Computed values

| Formula | Space group | System | measured | Functional | Remark | Result |
|---|---|---|---|---|---|---|
| Sr2Ca6Ir(111) surface | Fm-3m | 6.5 Å thick film | - | PET-MAD-S 1.6 (machine-learned potential) | - | surface energy 0.37 J/m² |
| Sc5Ge3 | Fmmm | Mo on the Sc site (Mo_Sc) (14-fold site), 1 out of 20 | - | r²SCAN | - | density of states within about 0.4 eV of the Fermi level 0.865 states/eV per atom |
| CaNiSb2 | P4/nmm | neutral Ca vacancy defect (Vac_Ca), supercell size: 32 atoms, reference: pure elements | - | r2SCAN+rVV10 | - | formation energy 3.50 eV |
| WO3 (tungstia) | R-3c | - | WO3 (P21/c): electron mass = 0.9 m_e (298 K, approximate value) | GGA-PBEsol | doubtful | electron effective mass 0.25 electron masses |
| Zr4SnSe10 | C2/m | two-dimensional structure, thickness of 2 layers | - | BEEF-vdW | - | electron affinity 5.61 eV |
| SrCa2Ga | P4/mmm | - | - | HSE | - | computed band gap 0.00 eV |
| LaIrGe | P2_13 | - | - | DFT-LDA | - | density of states within about 0.4 eV of the Fermi level 0.416 states/eV per atom |
| CoPtNi2Al4(110) surface | P4mm | 8.1 Å thick film | - | HSE | doubtful | work function 4.91 eV |
| V5Co(010) surface | Cmmm | 6.1 Å thick film | - | HISS | - | work function 4.96 eV |
| FeCuAl | P4/nmm | - | - | PET-OMat-S (machine-learned potential) | without LO-TO splitting | highest zone-center phonon 316 cm⁻¹ |
| Fr2MoAgBr6 | Fm-3m | Rb on the Fr site (Rb_Fr), 1 out of 8 | - | OFR2 | - | net spin moment of the cell 12 μB; largest spin moment on one atom 2.467 μB |
| CaCoF5 | C2/c | neutral interstitial Co (Co_i), supercell size: 28 atoms, reference: pure elements | - | r2SCAN+rVV10 | not the ground state | formation energy -1.79 eV |
| WMoSSe3 | P-6m2 | - | - | r2SCAN+D3(BJ) | - | lattice constant a 3.263 Å; lattice constant c 25.79 Å |
| RhPt4Al5(101) surface | P4/m | 11.3 Å thick film | - | HSE | - | computed band gap 0.00 eV |
| Ca2LaSe3 | P-3m1 | Br on the Se site (Br_Se) (next to 3 Ca and 3 La), 1 out of 12 | - | AM05 | doubtful: it includes the strain energy of another functional's geometry | substitution energy 1.02 eV |
| HfTi5N6 | P4/mmm | neutral antisite Hf on the Ti sublattice (Hf_Ti) (site 2 of 3), calculated in a cell of 48 atoms | - | SOGGA | - | density of states within about 0.4 eV of the Fermi level 0.404 states/eV per atom |